Computed values

* P<sub>9</sub>Se<sub>4</sub>S<sub>2</sub> [P-1]: PET-OMAD-S (machine-learned potential) formation enthalpy -0.02 eV atom⁻¹
* CsBrCl<sub>2</sub> [P6<sub>3</sub>/mmc], under biaxial strain of +1% in the (0001) plane: TASK (remark: doubtful) hole effective mass m<sub>h</sub>* harmonically averaged over directions 2.853 m_e